Simulation summary

Crystal & Case & Method & Remark & Hf-177 isotropic HFCC [MHz] & Axial part (A∥ − A_iso)/2 of the ¹⁷⁷Hf hyperfine tensor [MHz] \\
\hline
monoclinic HfO₂ & (Nb_Hf + F_O) complex, charge 0, spin 1, on the O site with 3 Hf at a mean 2.08 Å, about C1 symmetry, nucleus: Hf with 7 O at 2.04 to 2.26 Å, 3.33 Å from the atom with the most spin & PBEsol on HSE06 geometries & hardly checked against measurements for such a metal; the isotropic part lacks core polarization & 4.71 & -0.06 \\